(111)-oriented monoclinic ruthenium tetraphosphide surface, top layer P, then 2 P, P and 2 Ru, from the bulk band edges; r2SCAN; electron affinity 4.4 eV
Sr2ZnN2 in #139, strontium-on-zinc antisite defect; r²SCAN with HSE06 band edges; ZPL of the conduction-band-to-defect transition (initial charge state +1) 1.12 eV; reorganization energy for electron capture by the q = +1 defect 0.39 eV; average phonon energy ⟨ħω⟩ for electron trapping at a defect of charge +1 48 meV; Huang–Rhys factor (lower bound) for electron capture in the +1 charge state 8.1; classical barrier for electron capture by multiphonon emission at a center of charge +1 0.34 eV; peak photon energy emitted if electron capture by the +1 charge state is radiative 0.73 eV
(100)-oriented Ti3NiAl2N surface in #227, top layer half a layer of Ti, then Ti; r2SCAN; outward displacement of the outermost Ti atoms relative to the slab centre -0.29 angstrom
beta-silicon nitride, antimony incorporated on the silicon sublattice; r²SCAN with HSE06 band edges; E_ZPL (hole capture, initial charge 0) 3.35 eV; reorganisation energy λ for hole capture by a centre of charge 0 1.18 eV; ⟨ħω⟩ (h⁺ capture, initial q = 0) 83 meV; lower-bound Huang-Rhys factor for capture of a hole by the defect with charge 0 14.2; classical NMP hole-capture barrier (initial charge state 0) 0.99 eV; luminescence band maximum for radiative capture of a hole by the defect with charge 0 2.17 eV
(211)-oriented A-site-ordered perovskite YCu3Mn4O12 surface in #204, top layer O, then CuMn (out of YCuMn2) and O; r2SCAN; work function φ 5.7 eV
(001)-oriented strontium germanate surface in #14, top layer SrO, then O, from the bulk band edges; r2SCAN; electron affinity 1.5 eV
(113)-oriented CuMg9O10 surface in #12, top layer CuMg9O10, then CuMg9O10; r2SCAN; magnetic moment within the atomic spheres of the uppermost Cu atoms 0.66 μ_B
(100)-oriented LaRhC2 surface in #76, top layer Rh2C3, then La2C; r2SCAN; direction-averaged surface stress (tensile positive) -0.1 N/m
RbGe3As3 in #62, arsenic vacancy, 4c (0.12, 0.25, 0.42); r²SCAN+rVV10 with HSE06 band edges (remark: further charges may be stable); number of unpaired electrons in the +1 charge state 0.00; number of unpaired electrons in the 0 charge state 1
(100)-oriented strontium hydroxide surface in #62, top layer H, then H and O, from the bulk band edges; HSE06; electron affinity 0.1 eV
C3H6KO7P in P212121, (101) surface, ending in H (out of KH) over H (out of HC), HO2 (out of KHO3), KO (out of KHO3), O, C (out of HC), P, C, H, K (out of KH) and H; r²SCAN+rVV10; outward displacement of the outermost H atoms relative to the slab centre 0.06 angstrom
(110)-oriented BaMn3O6 surface in #12, top layer BaO, then 2 O; r2SCAN; surface energy per unit area 0.8 J/m^2
Cu7Ag in Cmmm, (201) surface, ending in Cu7Ag over Cu7Ag; r2SCAN; outward displacement of the outermost Cu atoms relative to the slab centre -0.07 angstrom; outward displacement of the outermost Ag atoms relative to the slab centre 0.17 angstrom
stannite copper zinc silicon sulfide in #121, nitrogen incorporated on the sulfur sublattice; r²SCAN with HSE06 band edges; number of unpaired electrons in the 0 charge state 1; number of unpaired electrons in the -1 charge state 0.00
(11-20)-oriented Ca4CoO6 surface in #167, top layer 2 Ca, then 2 O, from the bulk band edges; r²SCAN+U; electron affinity 2.5 eV
(001)-oriented Zr4CO surface in #10, top layer O, then Zr and, on the other side, top layer Zr, then Zr and C; r2SCAN; average surface energy 1.56 J/m^2; isotropic part of the mean tensile surface stress 0.2 N/m
Ca2Pd5Cu2In in #127, dilute limit of W doping; r2SCAN (remark: it replaces In; with a chemical potential of -0.93 eV for the replaced atom); ΔH_sol (elemental solute reference) 2.80 eV
1T-zirconium ditelluride, neutral tellurium vacancy, in the tellurium-rich limit; r²SCAN+rVV10; ΔEf 2.8 eV
LaCuO2 in P63/mmc, (10-11) surface, ending in half a plane of La over O, from the bulk band edges; r2SCAN; ionization potential (IP) 3.4 eV
Ti3O3N2 in #63, carbon incorporated on the oxygen sublattice, Wyckoff 4c, x = 0, y = 0.75, z = 0.25, at equilibrium with the competing phases the host would decompose into; r²SCAN with HSE06 band edges (remark: further charges may be stable); formation energy at the VBM for charge state -2 7.24 eV
(001)-oriented Ag2In2Se3S surface in #5, top layer Se, then In, from the bulk band edges; HSE06; electron affinity 5.0 eV
Ga2AlN3 in #44, gallium vacancy; r²SCAN with HSE06 band edges; ε(+3/+1) − Ev 0.66 eV; Ec − ε(+3/+1) 3.11 eV; ε(+1/0) − Ev 0.82 eV; Ec − ε(+1/0) 2.95 eV; ε(0/−1) − Ev 1.84 eV; Ec − ε(0/−1) 1.93 eV
(2-1-12)-oriented SrMoAsO6 surface in #149, top layer O, then O, O and SrMoAs; r²SCAN+U; outward displacement of the outermost O atoms relative to the slab centre -0.03 angstrom
ZnAl10O16 in R3m, F on O's site, site 9b at 0.17 0.83 0.76, in the growth that favours it most; r²SCAN with HSE06 band edges (remark: further charges may be stable); formation energy at the VBM for charge state +1 -2.87 eV; formation energy at the VBM for charge state -1 10.21 eV